DFT results

GeSi9 [I-4] by DFT-PBEsol -> orientationally averaged effective hole mass (harmonic average) 0.208 m_e, shear modulus (VRH average) 60.84 GPa, E_Hill 149.4 GPa, elastic tensor component C11 162.6 GPa, elastic tensor component C12 50.80 GPa
BaAlAsO3F2 [P-62c] by PBE+D4 -> orientationally averaged effective hole mass (harmonic average) 5.327 m_e